Computed values

We ran r²SCAN+rVV10 on SiH4 adsorbed on hydroxylated wurtzite ZnO(0001) with 5.6 bridging OH per nm² (coverage 0.92 per nm², reacted: split into SiH3 (on O) and H (on Zn), 1 Si-H bond opened) (remark: not checked against measurements; the slab has an unscreened polarization field; other products may be lower) and found that its ΔE_ads, reactive, from the gas phase (exothermic < 0) is -1.35 eV.

We ran r²SCAN ΔSCF on r²SCAN+rVV10 geometries on a C atom (bonded to 3 F and I) of gaseous trifluoroiodomethane (CF3I) (isolated gas-phase molecule) and found that its binding energy Eb of the carbon 1s level with respect to the vacuum level on a scale anchored to one measured peak is 299.06 eV, its C 1s BE shift from C with 4 bonded H neighbors in CH4 vapor is 8.22 eV, its C 1s initial-state shift vs. C bound to 4 H in CH4(g) is 8.93 eV and its final-state relaxation contribution to the C 1s chemical shift from carbon bonded to 4 hydrogen atoms in the free CH4 molecule is -0.71 eV.

We ran optB88-vdW//rev-vdW-DF2 on the reaction BHOC(CF3)(CHC(CF3)(O))* → BOC(CF3)(CHC(CF3)(O))* + H* on Rh(111) (remark: the same calculation in rev-vdW-DF2 missed its lab check) and found that its barrier height from the adsorbed reactant to the transition state is 0.03 eV.

When the etch step HCl(g) → Cl (on 3 Mo) + H (on 3 Mo) (HCl breaking its H-Cl bond) on clean Mo(110) surface (lateral cell area of 1.12 nm²) is calculated with r²SCAN+rVV10 (remark: not checked against measurements), the adsorption energy E_ads prior to reaction, with negative values for exothermic adsorption is -0.43 eV and the reaction energy referenced to the separated reactants is -2.63 eV.

When Lu-doped layered hexagonal GaN (8.33% of cation sites, layers held flat) (in-plane lattice fixed to that of wurtzite (0001) at -2% biaxial strain, one Ga44Lu4N48 special quasirandom structure) is calculated with HSE06 on r²SCAN+rVV10 geometries (remark: not checked against measurements), the valence-band edge referenced to that of the wurtzite film, with anion-site alignment is 0.05 eV and the bottom of the conduction band relative to that in the wurtzite film after aligning at the anion sites is -0.36 eV.

When the recoil ejection of SiH3 from the surface of Si(110), with one H on each top Si atom, then modified (added H: 4.8 per nm²) (single 4.104 eV recoil event, entire SiH3 fragment knocked perpendicularly away from the surface, initially held by 1 Si–Si bond with its Si atom 0.97 Å lower than the highest atom, lateral cell area 1.25 nm², 0 K) is calculated with r²SCAN molecular dynamics, the Δz of SiH3 at 11.73 fs is 0.57 Å, the Δz of SiH3 at 21.92 fs is 1.01 Å, the Δz of SiH3 at 37.24 fs is 1.55 Å, the Δz of SiH3 at 55.31 fs is 2.03 Å and the Δz of SiH3 at 79.51 fs is 2.50 Å.

We ran PBE0-D3(BJ)//ωB97X-D3(BJ) on the dissociative (e,2e) reaction of gas-phase RhBr2 leading to neutral RhBr and the Br⁺ ion (remark: not checked against measurements) and found that its thermochemical onset at 0 K is 14.42 eV.

When the AlH2(CH3)···SiHCl2CH3 product complex formed by gas-phase ligand exchange between AlH(CH3)2 and SiH2Cl2 (S = 0) is calculated with r²SCAN-D4//ωB97X-D3(BJ) (remark: not checked against measurements), the H_rel (298 K, separated reactants as zero) is -49.2 kJ/mol.

When the formation of the [Zr(C2H4NO2)(OH)4]⁻ anion by H⁺ release from aqueous [Zr(C2H4NO2)(OH)3(H2O)] (ligand, in any protonation state: glycinate) is calculated with r²SCAN-D4/SMD//B3LYP-D4 with no outer waters and a literature proton hydration energy (remark: the same calculation in ωB97M-V/SMD missed its lab check; the method's mean absolute error on like measurements is 4.0 log units), the dissociation constant (pKa, 25 °C) is 8.4.

We ran DD-PBE0 on oxygen vacancy (V_O) in amorphous gallium zinc oxide with Ga:Zn = 1:1 (162-atom supercell, sample 8, EF at the CBM, referenced to ½O2) (remark: a learned potential made the glass; not checked against measurements) and found that its E_f + Em (lowest formation energy, long-range migration barrier), q = +2 is 6.15 eV.

We ran HSE06 on r²SCAN geometries on an O atom (bonded to 1 In and 3 Zn; 3.96 Å from the defect) at an O vacancy holding two H (charge 0; as two H on metals; the missing O was bonded to 1 In and 3 Zn; nearest metals Zn at 2.0 Å, Zn at 2.1 Å, In at 2.4 Å, Zn at 2.6 Å and Zn at 2.6 Å) in amorphous In-Zn oxide (In:Zn = 1:5) (remark: such values missed their lab check; a learned potential made the glass) and found that its electric quadrupole coupling constant C_Q of the O-17 nucleus is 1.75 MHz.

We ran PBE0-D3(BJ)//ωB97X-D3(BJ) on gas-phase negative ion formation via e⁻ + RhF5 → RhF4 + F⁻ (remark: not checked against measurements) and found that its thermochemical onset at 0 K is -1.78 eV.